DFT results

α-GaN, Pt incorporated on the Ga sublattice, charge state 0, 3 unpaired spins; r2SCAN; on-site spring constant k<sub>min</sub> of platinum in the most compliant direction 9.7 eV/Å²; intermediate principal on-site spring constant k<sub>mid</sub> of platinum 9.7 eV/Å²; maximum principal value of the onsite force-constant tensor Φ<sub>ii</sub> of the platinum atom 10.9 eV/Å²
beta-Si<sub>3</sub>N<sub>4</sub>, Pt incorporated on the Si sublattice, q = -4, Pt displaced from the lattice site after relaxation; HSE06; on-site spring constant k<sub>min</sub> of platinum in the most compliant direction 8.7 eV/Å²; intermediate principal on-site spring constant k<sub>mid</sub> of platinum 18.7 eV/Å²; maximum principal value of the onsite force-constant tensor Φ<sub>ii</sub> of the platinum atom 37.2 eV/Å²